DFT results

DFT-r2SCAN gives Nb3Mo3AgAl (Pmm2) an a of 5.095 Å, a unit cell dimension b of 5.112 Å, a lattice parameter c of 5.072 Å, a calculated density of 8.818 g/cm³, a ⟨dNN⟩ of 2.559 Å and a minimum first-shell distance around Mo of 2.437 Å. DFT-PBE predicts that HfZrGe2O8 (I-4) has an a of 4.912 Å, a lattice parameter c of 10.65 Å, a calculated density of 7.021 g/cm³, a ⟨dNN⟩ of 1.862 Å, a minimum first-shell distance around Ge of 1.804 Å and a maximum distance from Ge to its first-shell neighbors of 1.806 Å. DFT-PBE predicts that zinc-blende AlAs (F-43m) has an a of 5.734 Å, a calculated density of 3.591 g/cm³, a ⟨dNN⟩ of 2.483 Å, a minimum first-shell distance around Al of 2.483 Å and a maximum distance from Al to its first-shell neighbors of 2.483 Å. Measurements on it find a = 5.656 Å (zinc blende) and a density of 3.76 g/cm³ (cubic, 300 K). DFT-PBE predicts that CoNiSi4 (R-3m) has an a of 3.804 Å, a lattice parameter c of 18.68 Å, a calculated density of 4.895 g/cm³, a ⟨dNN⟩ of 2.311 Å, a minimum first-shell distance around Ni of 2.343 Å and a maximum distance from Ni to its first-shell neighbors of 2.369 Å.